Calculated properties

Mo₂S₃Se (P3m1, trigonal), neutral molybdenum self-interstitial, 24-atom cell by PBEsol (remark: doubtful: the moment doesn't fit the electron count, so bands are partly filled on this k-mesh) => total magnetization of the cell 0.640 μB, largest atomic spin magnetic moment 0.212 μB
TaSe2 (P63/mmc), Te substituting for Se, 1 in 16 by PBE+D3(BJ) => a-axis lattice constant 3.438 Å, lattice parameter c 12.76 Å, mean distance between the dopant and its 3 nearest neighbours 2.791 Å, volume change per atom 1.454 %
lautite (CuAsS) (Pnma), (001) surface, 10.7 Å film by PBEsol => vacuum work function 4.87 eV
S₄TiZr (010) (P2₁/m, monoclinic), 5.5 Å film by r²SCAN => electron affinity χ 5.69 eV